DFT results

## NaBC [P6₃/mmc, No. 194]
QSGW with the vertex results
fundamental gap from vertex-corrected quasiparticle self-consistent GW: 2.20 eV
Eg^dir (QSGW + vertex): 2.30 eV

## intermetallic YPt₄Al₄ [P4/nmm, No. 129]
r²SCAN results
formation energy from the elements: -1.14 eV/atom

## silver tungsten fluoride (AgWF₈) [P4/nmm, No. 129]
r2SCAN+U results
net magnetic moment μ: 0.00 μB per atom

## Tl₃SbSe₃ [R3m, No. 160]
optB86b-vdW results
formation energy from the elements: -0.34 eV/atom